When the reaction OMe* → H2C=O* + H* (ligand's decomposition on a metal; following MeOH → OMe* + H) on bare Pt(111) (1.07 nm² cell) is calculated with r2SCAN+rVV10 (remark: its electronic state is in doubt), the transition-state interatomic distance of the C–H bond broken in the reaction is 1.54 Å and the lower bound on the imaginary frequency of the transition state is 600 cm-1.